{"compound": "tetragonal MgMnAu2 intermetallic", "space_group": "No. 123", "method": "r²SCAN+SOC", "magneto-crystalline anisotropy energy density K_MCA [MJ/m³]": -2.13, "MCA energy [meV per magnetic atom]": -0.91, "spin magnetization [T]": 0.74}
{"compound": "tetragonal SrCu2GaAl intermetallic", "space_group": "No. 129", "method": "r²SCAN", "hyperbolic spectral bandwidth Δ(ħω) [eV]": 0.00, "average imaginary part of the interband relative permittivity (800–2500 nm)": 37}
{"compound": "tetragonal scandium chromium silver carbide Sc2CrAgC", "space_group": "No. 123", "method": "r²SCAN", "absorptive part of the interband relative permittivity at 0.5 eV": 31, "absorptive part of the interband relative permittivity at 0.75 eV": 25, "absorptive part of the interband relative permittivity at 1 eV": 21, "absorptive part of the interband relative permittivity at 1.25 eV": 19, "absorptive part of the interband relative permittivity at 1.5 eV": 18, "absorptive part of the interband relative permittivity at 2 eV": 13}
{"compound": "Li2RhPtCd2In2", "space_group": "P-4m2", "method": "r²SCAN", "density of states at the Fermi level [per eV per atom]": 0.33}
{"compound": "orthorhombic Na2Pb2(CO3)3", "space_group": "No. 38", "method": "r²SCAN", "n(Pb 6s) per atom summed over filled states": 1.9, "occupied Pb 6s band centre relative to the VBM [eV]": -5.26, "n(Pb 6p) per atom summed over filled states": 0.9, "occupied Pb 6p band centre relative to the VBM [eV]": -3.92, "n(C 2p) per atom summed over filled states": 1.4, "occupied C 2p band centre relative to the VBM [eV]": -6.14}
{"compound": "hexagonal TiAuZn4 intermetallic", "space_group": "No. 191", "method": "r²SCAN", "Drude plasma frequency [eV]": 3.71, "RMS Fermi velocity [×10⁵ m/s]": 4.37, "ρλ [×10⁻¹⁶ Ω m²]": 17.1, "lowest plasma frequency ωp [eV]": 3.33, "highest plasma frequency ωp in any direction [eV]": 4.36, "ρλ along the most favorable axis [×10⁻¹⁶ Ω m²]": 13.1}
{"compound": "triclinic CuGeO3", "space_group": "No. 2", "method": "r²SCAN shifted to the HSE06 gap", "zero-frequency electronic refractive index": 1.88, "electronic contribution to the dielectric constant": 3.55, "RI at 589 nm": 1.92, "birefringence Δn at long wavelengths": 0.148, "birefringence at 589 nm": 0.168, "Vd": 30, "expt.": "CuGeO3 (Pmma): electronic permittivity = 3 (along y, axis labelled y in source)"}
{"compound": "tetragonal Cu3GeS4", "space_group": "No. 121", "method": "r²SCAN", "Drude plasma frequency [eV]": 2.90, "RMS Fermi velocity [×10⁵ m/s]": 3.07, "ρλ [×10⁻¹⁶ Ω m²]": 20.1, "lowest plasma frequency ωp [eV]": 2.86, "highest plasma frequency ωp in any direction [eV]": 2.92, "ρλ along the most favorable axis [×10⁻¹⁶ Ω m²]": 19.4}